According to RPBE, tetragonal Ti₂N in P4₂/mnm (anti-rutile-type structure, in shear on (010) along [001], other stresses relaxed) (remark: the same calculation in r2SCAN missed its lab check) has a theoretical strength in shear τth (first local maximum of the Cauchy stress) of 19.4 GPa.
At the RPBE//rev-vdW-DF2 level, the CH₂C(O)CCHC + O → CHC(O)CCHC + OH reaction with all species adsorbed on Ir(100) (remark: not checked against measurements) shows a ΔEr (each adsorbed species calculated separately) of -0.57 eV.
At the GGA-PBEsol level, the band of the symmetric N-H stretch of hydrogen-bonded NH2 bonded to Si (one mode per cell) at the reacting site after the step N-H* + Ru(EtCp)(dmpd) → N-Ru(EtCp)* + Hdmpd (dmpd = 2,4-dimethylpentadienyl) on β-Si₃N₄(0001) with surface densities of 6.0 nm⁻² for NH₂ and 6.0 nm⁻² for NH (1.5 nm² surface cell) (remark: not checked against measurements; the product may have lower forms; rough, from few k-points) shows a per-cell infrared absorption intensity summed over x and y in the surface plane of 5.5 km/mol.
According to ωB97M-V//ωB97X-D3(BJ), gaseous Te(NHtBu) (name: (tert-butylamido)tellurium) (remark: not checked against measurements) has an adiabatic EA of 1.57 eV.
According to HSE06 (partly with r2SCAN force constants) + T-matrix and Boltzmann transport, Zn on In's site in bixbyite In2O3 in Ia-3 (C2-symmetric In site, neutral, 1 unpaired electron, 1e20 defects/cm³) (remark: the same calculation in r2SCAN missed its lab check; leaves out scattering by the defect's spin or reorientation; the change in the bonds probably reaches beyond the atoms calculated) has a drop in κ_lat at room temperature of 19 % and a defect contribution to the thermal resistivity at room temperature of 18 m K/kW.
According to DFT-LDA, wz-AlN:Ga,Gd with 12.5% Ga and 12.5% Gd as percentages of all cation sites (fully relaxed, one Al₃₆Ga₆Gd₆N₄₈ SQS, uniform switching through the layered hexagonal (P6_3/mmc) structure) has a Ps along c (ΔP/2) of 126.7 μC/cm2.
According to HSE06 on r2SCAN geometries, an O atom (bonded to 4 Zn; 3.72 Å from the defect) at an O vacancy (charge 0; the missing O was bonded to 2 Ga and 1 Zn; nearest metals Ga at 1.6 Å, Ga at 1.8 Å, Zn at 2.5 Å, Zn at 3.0 Å and Zn at 3.4 Å) in Ga-Zn-O in the amorphous phase (Ga:Zn at. ratio 1:5) (remark: such values missed their lab check; a learned potential made the glass) has a ¹⁷O QCC (C_Q) of -1.74 MHz.
At the DD-PBE0 on HSE06 geometries level, a substitutional W impurity at the Hf site in ordered Hf₀.₅Zr₀.₅O₂ in Pc (polar orthorhombic phase, Hf and Zr in alternate (001) planes, charge -2, spin 1, about C1 symmetry, nucleus: Zr with 7 O at 2.04 to 2.27 Å, 3.42 Å from the atom with the most spin) (remark: not checked against measurements; this charge is never the stable one) shows a CQ(⁹¹Zr) of 19.0 MHz.
According to HSE, the complex formed by a substitutional Cl impurity at the O site and a substitutional Mg impurity at the Zr site in baddeleyite (ZrO₂) (minimum-energy configuration at every charge state) (remark: not checked against measurements) has a hydrostatic strain-induced shift in formation energy for charge state q = -1 at ΔV/V = -1.5%, with EF at the valence band maximum of 134 meV, a hydrostatic strain-induced shift in formation energy for charge state q = -1 at ΔV/V = +1.5%, with EF at the valence band maximum of -150 meV, a change in defect formation energy at +2% biaxial strain in the (001) plane for charge state -1, with the Fermi level at the VBM of -298 meV, a strain-induced shift in formation energy for charge state q = -1 with EF at the valence band maximum, uniaxial stress along [100], ε = -1% of 69 meV and a strain-induced shift in formation energy for charge state q = -1 with EF at the valence band maximum, uniaxial stress along [100], ε = +1% of -74 meV.
At the r²SCAN level, an Pd atom inserted into amorphous WSi₂ (inserted into the largest voids, then relaxed, average over sites) (remark: a learned potential made the glass) shows a QTAIM charge of Pd at the equilibrium position of -0.82 e, a VB(Pd), relaxed site of 17.0 Å^3, a local moment on the Pd atom at its resting site of 0 Bohr magnetons and a shortest Pd–X distance (X = any atom), relaxed geometry of 2.36 Å.
At the r²SCAN level, the complex formed by a substitutional Zr impurity at the Si site and a F interstitial in low quartz (SiO₂) (minimum-energy configuration at every charge state) (remark: the supercell may bias an open shell's anisotropy; not checked against measurements) shows a P_min (q = 0), lowest principal value of the elastic dipole tensor Pij (P > 0 for expansion) of 1.0 eV, an intermediate principal elastic dipole component, charge 0 (sign convention: positive = expansive) of 8.9 eV and a maximum eigenvalue of the elastic dipole tensor Pij for q = 0 (positive = expansive) of 11.7 eV.
At the PBE0-D3(BJ)//ωB97X-D3(BJ) level, the product complex of the gas-phase protolysis Ru(acac)2(CO)2 + HI → Ru(acac)I(CO)2 + Hacac (singlet; Hacac: acetylacetone (enol), acac: acetylacetonate) (remark: not checked against measurements) shows a relative enthalpy at 298 K (vs. separated reactants) of -84.7 kJ mol⁻¹.
At the HSE06+D3(BJ)//r2SCAN+rVV10 level, a single Cl adatom on a MoSe₂ monolayer (remark: not checked against measurements) shows an adatom binding energy relative to the free atom (negative = bound) of -0.988 eV.
At the optB86b-vdW on r2SCAN geometries level, Zn on Pd's site in Pd2Si in P-62m (the lowest of the inequivalent sites, rich limits set by the pure elements or spontaneous vacancies, ignoring other compounds) (remark: not checked against measurements) shows a solution energy of Zn under Pd-rich conditions, relative to bulk Zn of 0.77 eV and a solution energy of Zn under Si-rich conditions, relative to bulk Zn of -0.24 eV.
At the HSE06 on r2SCAN geometries level, an O atom (bonded to 1 In and 2 Ga; 2.81 Å from the defect) at an O vacancy with one H 3.0 Å away (charge -1; as H on metal; the missing O was bonded to 3 Ga; the metals nearest to the vacant site are Ga at 1.4 Å, Ga at 1.7 Å, Ga at 2.2 Å, Ga at 3.5 Å and Ga at 3.5 Å) in In-Ga-O in the amorphous phase (In:Ga at. ratio 1:5) (remark: such values missed their lab check; a learned potential made the glass; metals trap two of the electrons, and in HSE06 such forms are almost never as stable as charge +1; includes a lasting rearrangement of the glass) shows a ¹⁷O QCC (C_Q) of 5.81 MHz.
At the ωB97M(2) with measured sublimation enthalpies and rev-vdW-DF2's formation energy of the solid level, the net deposition reaction 10TiF₄(g) + 12SiHCl₃(g) = TiSi₂(s) + 9TiCl₄(g) + 10SiF₄(g) + 6H₂(g) (remark: the same calculation in ωB97M-V missed its lab check) shows a 298 K reaction enthalpy of -12.51 eV.